Q: What does WC give for Ag₃Cd₂BiO₆ (space group C2/m)?
A: The theoretical bandgap is 0.00 eV.